Computed values

According to r2SCAN+U, a neutral Sb vacancy in Ca2CrSbO6 [P21/c] (Sb-rich) has a formation energy of 7.8 eV. At the r²SCAN level, a V_S^{0} center in ZnS [P3m1] (Wyckoff 1a, (x, y, z) = (0, 0, 0.45), S-rich chemical potentials) shows a formation energy of 4.0 eV. According to r²SCAN, a V_Y^{0} center in δ-Y2S3 [P21/m] (2e (0.01, 0.25, 0.1), Y-rich environment) has a formation energy of 8.5 eV. According to r²SCAN, a V_K^{0} center in KNaGdTaO5 [P4/nmm] (K-rich growth conditions) has a formation energy of 3.6 eV.